Calculated properties

Crystal, Symmetry, Theory, Volume [Å³ per atom]
RbNiIrCl6, P312, r2SCAN+U+rVV10, 27
Ba(BF4)F, Amm2, r2SCAN, 14
Ga2GeBr8, C2/m, r2SCAN+rVV10, 32
InGaSe3, Cmc2_1, r2SCAN+rVV10, 26
PbSiSe3, C2/m, r2SCAN+rVV10, 28
Sc4MgPd3, P4/mmm, r2SCAN, 19
KLi6SbO6, R-3m, r2SCAN, 10
Zr6RhSb2, P-62m, r2SCAN, 22
Y4GaAl, C2/c, r2SCAN, 28
RbLi2InBr6, R-3, r2SCAN+rVV10, 32
FeNiPt6, P4/mmm, r2SCAN, 14
Y6RuZn5, Cmmm, r2SCAN, 22
Mg2Al2Te2Se3, P-3m1, r2SCAN+rVV10, 26
Cs3Na(CO3)2, P-3m1, r2SCAN, 19
Sc6C2O2N, C2/m, r2SCAN, 13
Nd(OH)Se, P2_1/m, r2SCAN, 19